DFT results

Task: estimate the rev-vdW-DF2//r2SCAN+rVV10 result for the ligand transfer O* + PCl3 → O-PCl2* + Cl*, which hands Cl to a top Hf atom (originally bonded to 6 O) on clean monoclinic HfO2(-111) surface (A = 1.31 nm² per surface cell) (remark: not checked against measurements; the ligand ends on another atom).
Answer: ΔE_rxn (separated reactants → product) -2.46 eV and energy of reaction at the most stable site found, referenced to the separated reactants -2.56 eV

Q: What does RPBE//r2SCAN+rVV10 give for the etch step (*Si)SiCl3 → *SiCl + SiCl2(g) (SiCl2 leaving; once the site has reacted with 2 Cl2) on Si(100)(2×1)-Cl, one Cl atop each dimer atom (A = 1.18 nm² per surface cell) (remark: r2SCAN+rVV10 missed its lab check on desorption; includes the strain of a crowded layer)?
A: The ΔE_rxn including desorption of the products is -0.78 eV and the desorption energy of the product molecule is -0.76 eV.

Q: What does rev-vdW-DF2 give for the reaction MoH(NH3)Cp2* → MoHCp2* + NH3* on Mo/N-terminated β-Mo2N(001) (remark: this method puts whole depositions too far uphill; the program warned about an electronic state)?
A: The reaction energy with each species adsorbed separately is -0.60 eV.

Q: What does optB88-vdW//rev-vdW-DF2 give for the reaction MoO(PhEt)* → Mo(PhEt)* + O* on Mo(110) (PhEt: ethylbenzene) (remark: this method puts whole depositions too far uphill)?
A: The reaction energy with each species adsorbed separately is -0.18 eV.

Task: estimate the r2SCAN+rVV10 result for the reaction N-H* + Ru(C6H6)(chd) → N-Ru(C6H6)(chd·H)* (Ru(C6H6)(chd) = (benzene)(1,3-cyclohexadiene)ruthenium) on amorphous Si3N4 with 4.3 NH2 and 4.3 NH per nm² (1.16 nm² cell) (remark: not checked against measurements; its edge-sharing tetrahedra may be unusually reactive; one patch of a glass that a learned potential made; other bonds change too; the slab has a lower form).
Answer: reaction energy from the separated reactants to the adsorbed products 0.01 eV

Task: estimate the HSE06-D3(BJ)//r2SCAN+rVV10 result for the reaction O-H* + Ru(cymene)(chd) → O-Ru(chd)(cymene·H)* (Ru(cymene)(chd) = (1,3-cyclohexadiene)(p-cymene)ruthenium) on a-TiO2 (4.1 OH/nm²) (slab cell with a surface area of 1.46 nm²) (remark: not checked against measurements; one patch of a glass that a learned potential made).
Answer: reaction energy from the separated reactants to the adsorbed products -0.97 eV

Task: estimate the RPBE//rev-vdW-DF2 result for the reaction Al(MeCp)I2* → AlI2* + (MeCp)* on Al/Sc-terminated Al3Sc(111) (remark: this method puts whole depositions too far uphill).
Answer: reaction energy with each species adsorbed separately -0.38 eV

Task: estimate the HSE06-D3(BJ)//r2SCAN+rVV10 result for the reaction Ru(tmm)(CO)3 → Ru(tmm)(CO)2* + CO (Ru(tmm)(CO)3 = tricarbonyl(trimethylenemethane)ruthenium) at a full inhibitor layer of (dimethylamino)trimethylsilane (bound by SiMe3(NMe2) + H* → SiC3H9* + C2H7N; 3.4 per nm²), less one molecule per cell, on amorphous InGaZnO4 with 6.9 OH per nm² (1.16 nm² cell) (remark: not checked against measurements; one patch of a glass that a learned potential made; the slab has a lower form).
Answer: reaction energy from the separated reactants to the adsorbed products 1.60 eV and E(separated products) − E(separated reactants) 1.49 eV

Task: estimate the r2SCAN+rVV10//rev-vdW-DF2 result for decomposition of adsorbed AlH2(CH2CHCH2) to adsorbed AlH2 and adsorbed CH2CHCH2 on Al/Rh-terminated RhAl(110) (remark: this method puts whole depositions too far uphill).
Answer: reaction energy with each species adsorbed separately -0.12 eV

Q: What does RPBE//rev-vdW-DF2 give for the reaction CH4* → CH3* + H* on Al-terminated θ-CuAl2(001) precovered with 4.1 CH3 per nm² (lateral cell area: 1.46 nm²) (remark: not checked against measurements; the surface itself rearranges)?
A: The reaction energy with each species adsorbed separately is 0.50 eV.

Q: What does optB88-vdW//rev-vdW-DF2 give for cyclo[CH(O)CHCHCHCHCH]* decomposition to C6H6* and adsorbed atomic oxygen on the (111) surface of rhodium (remark: not checked against measurements)?
A: The reaction energy with each species adsorbed separately is -0.98 eV.

Q: What does HSE06-D3(BJ)//r2SCAN+rVV10 give for the reaction MoF6 → MoF5* + F* at a full inhibitor layer of butylphosphonic acid (bound by BuPO3H2 + OH* → PC4H10O3* + H2O; 3.4 per nm²) on amorphous SiO2 with 4.1 OH per nm² (1.45 nm² cell) (remark: not checked against measurements; one patch of a glass that a learned potential made; the slab has a lower form)?
A: The reaction energy from the separated reactants to the adsorbed products is 0.28 eV.

Task: estimate the RPBE//rev-vdW-DF2 result for the reaction Al(CH3CH(CH2)CH3)(Cp)* → Al(Cp)* + CH3CH(CH2)CH3* on Al-terminated γ-TiAl(110) (remark: this method puts whole depositions too far uphill).
Answer: reaction energy with each species adsorbed separately -0.36 eV

Q: What does RPBE//rev-vdW-DF2 give for N2* → 2 N* on NH-precovered Ir(111) (3.9 NH/nm²) (lateral cell area: 1.03 nm²) (remark: not checked against measurements; the layer rearranges into a lower form than its reference; the search may have missed a lower arrangement of the layer)?
A: The reaction energy with each species adsorbed separately is 0.81 eV.

Task: estimate the optB88-vdW//rev-vdW-DF2 result for the bond-breaking step that turns adsorbed CH3NCH into adsorbed CH2NCH plus hydrogen adatom on Hf/N-terminated HfN(100) (remark: not checked against measurements; the program warned about an electronic state).
Answer: reaction energy with each species adsorbed separately 0.43 eV

Task: estimate the r2SCAN+rVV10//rev-vdW-DF2 result for the reaction C6H6* → cyclo[CCHCHCHCHCH]* + H* on Si-terminated C54-TiSi2(111) (remark: not checked against measurements).
Answer: reaction energy with each species adsorbed separately -0.06 eV